crystal & symmetry & method & heat of formation [eV/atom] \\
\hline
HfIrIn & No. 189 & r2SCAN & -0.69 \\
Cs$_{2}$MgHg$_{2}$Te$_{4}$ & No. 12 & r²SCAN+rVV10 & -0.79 \\
Sc$_{3}$Au$_{2}$ & No. 127 & r2SCAN & -0.72 \\
AlSn$_{4}$S$_{6}$ & No. 9 & r²SCAN+rVV10 & -0.55 \\
Pb3P4O13 & P-1 & r2SCAN & -2.16 \\
RbPbScCl$_{6}$ & No. 163 & r²SCAN+rVV10 & -2.11 \\
Na4FeU3N8 & C2/m & r2SCAN & -0.95 \\
La$_{2}$CoNi$_{3}$Si$_{4}$ & No. 115 & r2SCAN & -0.75 \\